Calculated properties

Crystal, Space group, System, Functional, Remark, Work function φ [eV]
tetragonal LaPd₂Ga₂ intermetallic, "P4/nmm, no. 129", "(1 0 0) surface plane, 8.8 Å film", WC, -, 3.66
CoPTe, P21/c, "(010) surface, 11.5 Å film", r2SCAN, -, 4.83
hexagonal Ti₇Ni₃ intermetallic, "P6₃mc, no. 186", "(101̄0) surface plane, 13.5 Å film", HSEsol, -, 3.32
ZrSnSSe3, Pmn21, "sheet, 1 layer", rev-vdW-DF2, -, 6.06
(1 0 0) CrB-type ScGa surface, -, 4.0 Å film, LDA, -, 3.56
(1 0 0) tetragonal LaRhPF surface, "P4/nmm, no. 129", 9.7 Å film, SG4, -, 3.59
Ti₆Bi₂N (titanium bismuth nitride), -, "(0001) thin film, about 14 Å thick (on the ordered crystal's own axes), with Sb for the outermost Bi", LDA, doubtful, 4.12
orthorhombic YAu₃ intermetallic, "Pmmn, no. 59", "(0 0 1) surface plane, 5.1 Å film", r2SCAN, doubtful, 4.22
BaAuIn2Ge, I4mm, "(100) surface, 7.0 Å film", HSEsol, -, 3.72
TiMnRhGe, F-43m, "(110) surface, 12.6 Å film", BEEF-vdW, -, 4.54
tetragonal Sc₂AgGa intermetallic, "P4/mmm, no. 123", "(1 1 0) surface plane, 9.3 Å film", PBEsol, -, 3.80
(0 0 1) monoclinic Y₃Se₂S₂ surface, "C2/m, no. 12", 20.4 Å film, WC, -, 3.89
tetragonal HfS (hafnium sulfide), "I4₁md, no. 109", "(1 1 0) surface plane, 17.9 Å film", LDA, -, 2.96
orthorhombic LaZnAl intermetallic, "Imm2, no. 44", "(1 0 0) surface plane, 6.9 Å film", HSEsol+SOC, -, 3.39
tetragonal Zr₂WGe₂ (zirconium tungsten germanide), "P4/mbm, no. 127", "(1 0 0) surface plane, 13.6 Å film", PBEsol, -, 3.98
ScZrRh2, Fm-3m, "(110) surface, 4.6 Å film", r2SCAN, doubtful, 3.78